First-principles data

Task: estimate the r²SCAN result for orthorhombic V2O5 [Fdd2].
Answer: average Bader charge of V 2.28 e and average Bader charge of O -0.91 e

Task: estimate the r²SCAN result for tetragonal HfPt5Si [P4/mmm].
Answer: 400–700 nm absorption cross section per volume of a sphere in water in the small-particle limit 7.5 μm²/μm³ and 700–1350 nm absorption cross section per volume of a sphere in water in the small-particle limit 2.1 μm²/μm³

Q: What does r2SCAN+rVV10 give for monoclinic CsKSnSe2S [C2/m]?
A: The conduction-band density-of-states effective mass is 0.54 mₑ, the Nc at 300 K is 1e+19 per cm³, the gap to the next-higher conduction band is 0.21 eV, the hole effective mass is 1.6 mₑ, the m*_DOS,h is 2.1 mₑ and the effective density of states in the valence band at 300 K is 7.6e+19 per cm³.

Q: What does r²SCAN give for trigonal NaOsTeO6 [P312]?
A: The closest Te–O contact distance is 1.95 Å, the closest Os–O contact distance is 1.96 Å and the closest Na–O contact distance is 2.42 Å.

Q: What does r²SCAN give for orthorhombic Ti3Al5 [Cmmm]?
A: The titanium 3d density of states at the Fermi energy per eV per titanium atom is 1.05 and the aluminum 3p density of states at the Fermi energy per eV per aluminum atom is 0.13.

Q: What does r²SCAN give for Zr2Zn3 [P4/mbm]?
A: The volume per atom is 17.8 A^3/atom.

Q: What does r²SCAN give for tetragonal Cu2Ag [I4/mmm]?
A: The average QTAIM atomic volume of Cu is 11.7 Å3 and the average QTAIM atomic volume of Ag is 16.8 Å3.

Q: What does r2SCAN+rVV10 give for orthorhombic CsBa2SnS4 [Cmcm]?
A: The unscreened intraband plasma energy is 2.20 eV, the lowest principal unscreened plasma frequency is 0.03 eV, the lowest bulk plasmon energy is 1.70 eV, the threshold photon energy ħω_ib for interband absorption is 3.52 eV, the photon-energy span of the clear window above the plasmon is 1.82 eV and the solar energy absorption of an opaque layer is 75 %.

Q: What does r2SCAN+rVV10 give for monoclinic Sc2Br2Cl [C2/m]?
A: The E(VB) − E(VB−1) is 0.20 eV.

Q: What does r²SCAN give for LaAgSn [P63/mmc]?
A: The interband part of Im ε(ω) at a photon energy of 0.5 eV is 7.2, the interband part of Im ε(ω) at a photon energy of 0.75 eV is 9.7, the interband part of Im ε(ω) at a photon energy of 1 eV is 34, the interband part of Im ε(ω) at a photon energy of 1.25 eV is 34, the interband part of Im ε(ω) at a photon energy of 1.5 eV is 27 and the interband part of Im ε(ω) at a photon energy of 2 eV is 14.

Q: What does r2SCAN with spin–orbit coupling give for tetragonal CrMn2Pt [P4/mmm]?
A: The magnetocrystalline anisotropy constant is 12.0 MJ/m³, the magnetic anisotropy ΔE is 1.4 meV per magnetic atom, the magnetic anisotropy field HK is 37 T, the dimensionless magnetic hardness (κ) is 4.79, the upper limit of the energy product is 131 kJ/m³ and the spin magnetisation is 0.81 T.

Task: estimate the r2SCAN+rVV10 result for monoclinic C13H18BrClO3 [P2_1].
Answer: volume per atom 9.3 A^3/atom

Q: What does r²SCAN give for Li2ZnSiO4 [P21/c]?
A: The number of electrons in occupied 3d states per Zn atom is 9.9, the occupied Zn 3d band centre relative to the VBM is -3.83 eV, the number of electrons in occupied 3p states per Si atom is 0.9, the occupied Si 3p band centre relative to the VBM is -3.85 eV, the number of electrons in occupied 2p states per O atom is 5.3 and the occupied O 2p band centre relative to the VBM is -2.30 eV.

Q: What does r2SCAN+U give for monoclinic MnB2S4O16 [P2_1/c]?
A: The number of electrons in occupied 3d states per Mn atom is 5.1, the occupied Mn 3d band centre relative to the VBM is -1.69 eV, the number of electrons in occupied 2p states per B atom is 1.1, the occupied B 2p band centre relative to the VBM is -8.41 eV, the number of electrons in occupied 3p states per S atom is 1.3 and the occupied S 3p band centre relative to the VBM is -7.22 eV.

Task: estimate the r²SCAN result for orthorhombic ordered Ba0.625Sr0.125Ca0.25 [Cmcm].
Answer: E_f 0.05 eV atom⁻¹

Q: What does r2SCAN+rVV10 give for orthorhombic Rb2NaAgSe2 [Ibam]?
A: The E_f is -1.04 eV atom⁻¹.